First-principles data

With r2SCAN, we obtain for tetragonal Y2Ni4GaSi3 in P-4m2 an absorption of a small sphere in water (400 to 700 nm) of 23 μm²/μm³ and an absorption of a small sphere in water (700 to 1350 nm) of 7.3 μm²/μm³.
With r2SCAN, we obtain for orthorhombic Ir11Zn6B5 in Pmm2 a mean Bader basin volume (Ir) of 16.6 Å³, a mean Bader basin volume (Zn) of 10.1 Å³ and a mean Bader basin volume (B) of 6.0 Å³.
With r2SCAN, we obtain for AgZnSb in Aem2 a bulk modulus of 59 GPa.
With r2SCAN, we obtain for tetragonal V4Fe3Ru in P4/mmm a nearest neighbours (V–Fe) of 2.53 Å and a nearest neighbours (V–Ru) of 2.56 Å.
Calculations on Y3Ru2Ag in P4/mmm with r2SCAN yield a wavelength (dip in reflectance) of 410 nm and a reflectance (dip in reflectance) of 38 %.
With r2SCAN, we obtain for triclinic Na2SbO(OH)5 in P-1 a mean Bader charge (Na) of 0.89 e, a mean Bader charge (Sb) of 3.07 e, a mean Bader charge (O) of -1.33 e and a mean Bader charge (H) of 0.62 e.
With r2SCAN, we obtain for ScCoZn in Pnma a mean Bader basin volume (Sc) of 11.3 Å³, a mean Bader basin volume (Co) of 18.7 Å³ and a mean Bader basin volume (Zn) of 16.3 Å³.
With r2SCAN, we obtain for tetragonal Y2BiO2 in I4/mmm a plasma frequency of 4.80 eV, a rms Fermi velocity of 12.3 ×10⁵ m/s, a resistivity times mean free path of 26.3 ×10⁻¹⁶ Ω m², a lowest plasma frequency of 0.29 eV, a highest plasma frequency of 5.87 eV and a resistivity times mean free path along best axis of 17.5 ×10⁻¹⁶ Ω m².
Calculations on triclinic C13H11Cl2NO2S in P-1 with r2SCAN+rVV10 yield an electrons per atom (filled shells, C 2p) of 2.8, a band centre from the valence band top (filled shells, C 2p) of -4.65 eV, an electrons per atom (filled shells, H 1s) of 0.7, a band centre from the valence band top (filled shells, H 1s) of -5.51 eV, an electrons per atom (filled shells, O 2p) of 4.8 and a band centre from the valence band top (filled shells, O 2p) of -3.63 eV.
Calculations on orthorhombic ScZr2N3 in Immm with r2SCAN yield a states at the Fermi level of 0.26 per eV per atom.
With r2SCAN, we obtain for monoclinic Ba3Cu2Ge4 in C2/m an electrons per atom (filled shells, Ge 4p) of 3.5 and a band centre from the Fermi level (filled shells, Ge 4p) of -2.08 eV.
Calculations on Rb2Zn(CO3)2 in C2/m with r2SCAN yield a nearest neighbours (C–O) of 1.25 Å, a nearest neighbours (Zn–O) of 1.99 Å and a nearest neighbours (Rb–O) of 2.87 Å.
Calculations on tetragonal LaNiIrSnP in P4/nmm with r2SCAN yield an absorption of a small sphere in water (400 to 700 nm) of 13 μm²/μm³ and an absorption of a small sphere in water (700 to 1350 nm) of 4.0 μm²/μm³.
With r2SCAN, we obtain for rhombohedral Ce3Nd4SmN8 in R-3m an electrons per atom (filled shells, Sm 5d) of 1.5, a band centre from the Fermi level (filled shells, Sm 5d) of -2.72 eV, an electrons per atom (filled shells, N 2p) of 4.0 and a band centre from the Fermi level (filled shells, N 2p) of -2.69 eV.
With r2SCAN+rVV10, we obtain for orthorhombic LiHgI in Cmcm an electrons per atom (filled shells, Hg 5d) of 10, a band centre from the valence band top (filled shells, Hg 5d) of -5.65 eV, an electrons per atom (filled shells, I 5p) of 5.7 and a band centre from the valence band top (filled shells, I 5p) of -2.34 eV.
Calculations on tetragonal AgCu2SbS4 in I-42m with r2SCAN yield an elastic constant (C11) of 87.3 GPa, an elastic constant (C12) of 60.9 GPa, an elastic constant (C13) of 59.9 GPa, an elastic constant (C33) of 87.1 GPa, an elastic constant (C44) of 27.8 GPa and an elastic constant (C66) of 35.2 GPa.
Calculations on FeBi2 in I4/mcm with r2SCAN yield a plasma frequency of 2.92 eV, a rms Fermi velocity of 4.03 ×10⁵ m/s, a resistivity times mean free path of 25.6 ×10⁻¹⁶ Ω m², a lowest plasma frequency of 2.89 eV, a highest plasma frequency of 2.97 eV and a resistivity times mean free path along best axis of 23.8 ×10⁻¹⁶ Ω m².
Calculations on orthorhombic K2Fe(SO4)F3 in Pbcn with r2SCAN+U yield an energy above hull of 0.0 meV/atom and a density of 2.89 g/cm³.
With r2SCAN, we obtain for cubic TmNi4In in F-43m a mean Bader basin volume (Tm) of 13.6 Å³, a mean Bader basin volume (Ni) of 13.2 Å³ and a mean Bader basin volume (In) of 17.1 Å³.
Calculations on tetragonal Fe4Pt in I4/m with r2SCAN yield a net magnetic moment of 2.38 μB per atom.
With r2SCAN, we obtain for tetragonal PdZn3Al12 in P4/mmm a colour CIELAB (L*) of 93, a colour CIELAB (a*) of -1, a colour CIELAB (b*) of -2 and a colour CIELAB (C*) of 2.
With r2SCAN+U, we obtain for monoclinic ScTi2O5 in Cc a field gradient Vzz (Sc) of -2.60 ×10²¹ V/m², a field gradient's asymmetry (Sc) of 0.45, a quadrupole coupling size (Sc) of 13.8 MHz and a highest NQR line (Sc) of 2.90 MHz.
With r2SCAN, we obtain for Sr3Pd4Zn2 in C2/m an electrons per atom (filled shells, Pd 4d) of 9.7, a band centre from the Fermi level (filled shells, Pd 4d) of -2.67 eV, an electrons per atom (filled shells, Zn 3d) of 10 and a band centre from the Fermi level (filled shells, Zn 3d) of -7.22 eV.
Calculations on monoclinic AgAuSe in P21 with r2SCAN+rVV10 yield a bulk modulus of 38 GPa.
With r2SCAN+rVV10, we obtain for trigonal CaCd2Sb2 in P-3m1 a distance to the next valence band of 0.00 eV.
With r2SCAN+rVV10, we obtain for C11H15N5O2 in P-1 a nearest neighbours (H–N) of 1.02 Å, a nearest neighbours (H–O) of 1.04 Å, a nearest neighbours (C–H) of 1.08 Å, a nearest neighbours (C–O) of 1.23 Å and a nearest neighbours (C–N) of 1.32 Å.
With r2SCAN+rVV10, we obtain for monoclinic C14H11BrO2S in P21 an energy above hull of 246 meV/atom, a cohesive energy of 5.04 eV/atom and a density of 1.78 g/cm³.
With r2SCAN+rVV10, we obtain for orthorhombic BaZnBi3 in Pmn21 a quadrupole coupling size (Zn) of 4.60 MHz and a highest NQR line (Zn) of 1.38 MHz.
Calculations on hexagonal Hf3Ru3Ge2Si in P-62m with r2SCAN yield a colour CIELAB (L*) of 76, a colour CIELAB (a*) of 0.00, a colour CIELAB (b*) of 2 and a colour CIELAB (C*) of 2.
Calculations on monoclinic Cs2PaI2Br4 in C2/m with r2SCAN+rVV10 yield a distance to the next valence band of its spin of 1.89 eV and a distance to the valence top of the other spin of 1.91 eV.
With r2SCAN, we obtain for monoclinic FrCr3S5 in C2/m an other spins edge below the valence band top of 0.25 eV and an other spins edge above the conduction band bottom of 0.07 eV.
With r2SCAN, we obtain for orthorhombic Sc3Se2 in Pnma a nearest neighbours (Sc–Se) of 2.70 Å.